Simulation summary

compound, symmetry, system, method, remark, result
cleavage of a bond to H in BH2N(C(CH3)(NCH3))(CH3)* forming BHN(C(CH3)(NCH3))(CH3)* and H* on cobalt (0001), -, -, rev-vdW-DF2, "this method missed its lab check; a lower, chelated state may have been missed", activation barrier relative to the adsorbed reactant 0.28 eV
GaAl3P4, P-43m, "interstitial Pd, an ordered alloy", r2SCAN with HSE06 band edges, a lower state may be missing; a further charge may be stable; a charge may not be stable, maximum stable charge state 2 e
"amorphous multicomponent oxide with In, Ga and Zn cations in a mole ratio of 3:2:1", -, "O atom (bonded to 2 In, 1 Ga and 1 Zn; 3.70 Å from the defect) at interstitial H (charge +1; as a hydroxyl; nearest metals Ga at 2.4 Å, In at 2.6 Å, Ga at 2.7 Å, Ga at 2.7 Å and In at 3.2 Å)", r²SCAN, "such values missed their lab check; a learned potential made the glass; the sign means little, as η is near 1", ¹⁷O quadrupolar coupling constant C_Q -2.49 MHz; quadrupolar asymmetry parameter ηQ 0.90
"V_As–H pair near the Al2O3/In0.5Ga0.5As(001) heterointerface, cation-terminated substrate", -, "d = 4.9 Å into In0.5Ga0.5As, measured from interface 1 (Al2O3 on the upper, cation-terminated (001) face of In0.5Ga0.5As)", HSE, one site in one model; includes a wider rearrangement of the stack; not checked against measurements, "binding energy of H relative to a free H atom (positive if bound), charge state +1 before and after binding 2.07 eV; binding energy of H relative to a free H atom (positive if bound), charge state 0 before and after binding 2.86 eV; energy cost of removing the bound H as a free atom with the Fermi energy at the valence band edge Ev of In0.5Ga0.5As 2.61 eV; H binding energy relative to the gas-phase atom (positive when bound, EF midway between the VBM and CBM of In0.5Ga0.5As) 2.35 eV; H binding energy Eb (free-atom reference, positive if bound, EF at the In0.5Ga0.5As CBM) 2.54 eV"
elementary step CH3C(C)OH* + * → CH2C(C)OH* + H* on Ir(100), -, -, rev-vdW-DF2, not checked against measurements, reaction energy at infinite separation of the adsorbed species 0.04 eV
oxidative addition Ru(CO)3(g) + PH3(g) → RuH(PH2)(CO)3(g), -, -, r2SCAN-D4//ωB97X-D3(BJ), the same calculation in ωB97M-V missed its lab check on transition metals' reaction enthalpies, ΔrH(298 K) -174.0 kJ/mol
zinc-blende SiGe, F-43m, "Zn on Si's site, an ordered alloy, net spin 1 μB at charge -1 and 0 μB at charge -2", HSE, "from an extrapolated curve; such barriers missed their lab check, and real ones can be far lower", "ΔEb for hole capture, q = -2 (classical, from potential energy curves along the configuration coordinate) 0.93 eV"
monoclinic HfO2, P21/c, "Nb on Hf's site next to a vacancy of O, charge 0, spin 1/2, on the O site with 4 Hf at a mean 2.20 Å, about C1 symmetry, nucleus: Hf with 6 O at 2.06 to 2.19 Å, 3.35 Å from the atom with the most spin", PBEsol on HSE06 geometries, hardly checked against measurements for such a metal; the isotropic part lacks core polarization, Hf-177 isotropic HFCC -14.0 MHz; ¹⁷⁷Hf dipolar HFC A_dip (A∥ = A_iso + 2A_dip) -1.28 MHz
alpha-cristobalite SiO2 (101) surface carrying 4.9 × 10¹⁴ single silanols/cm², -, "band of the O-H stretch of OH bonded to Hf and Si (one mode per cell) at the reacting site after the step Hf-O-H* + ZnEt2 → Hf-O-ZnEt* + C2H6 (earlier: HfCl4 binds at O-H and loses Cl as HCl, then H2O replaces the grafted group's Cl with OH, releasing HCl (three times)), cell area 1.6 nm²", rev-vdW-DF2, the product may have lower forms, mean length of the bonds involved in the stretch 0.980 Å
bare (100) face of TiN, -, "C atom (in C6H5CoO; bonded to O and Co, and to Ti of the surface) of the adsorbed product of the step CoCp(CO)2 → Co(C5H5)(CO)* + CO*, surface coverage 0.86 nm⁻²", r2SCAN+rVV10, the product may have lower forms, internuclear distance of the carbon-oxygen bond 1.21 Å; internuclear distance of the carbon-cobalt bond 1.65 Å; distance from adsorbate C to the bonded surface Ti atom 2.52 Å; vertical distance above the highest heavy atom of the adsorbate-free surface 2.3 Å
rutile GeO2 (P42/mnm) with Nb on 4.17% of the Ge sites (1.5×10²¹ cm⁻³), -, "periodic array of neutral dopants, at the undoped r2SCAN lattice, no spin-orbit coupling", LAK on r2SCAN geometries, not checked against measurements, computed mean energy of the majority-spin in-gap impurity band above the valence band maximum 2.37 eV; computed lower edge of the majority-spin in-gap impurity band relative to the VBM 2.36 eV; computed upper limit of the majority-spin band of impurity gap states above the valence-band maximum (VBM) 2.38 eV; filling fraction of the dopant-induced majority-spin band in the gap 100 %; projection of the spin-up (majority) in-gap impurity band onto the Nb atom 81 %; combined contribution of the sites adjacent to the Nb dopant to the spin-majority defect band in the gap 4 %
bond cleavage in AlH(CH3)2* yielding Al(CH3)2* and H* on the Al/Rh-terminated (110) facet of RhAl decorated with Rh adatoms at 15.8 nm⁻², -, surface cell area 1.01 nm², harmonic transition-state theory on rev-vdW-DF2, this method missed its lab check on clean surfaces' barriers; a bond is so stretched that an adsorbate may be little more than its pieces; a pose with a barely broken bond is lower; an adsorbed state may be short-lived; it may split as it lands, log₁₀ of the forward rate constant kf (s⁻¹) at 200 °C 12.0; log₁₀ of the forward rate constant kf (s⁻¹) at 300 °C 12.2; log₁₀ of the forward rate constant kf (s⁻¹) at 400 °C 12.4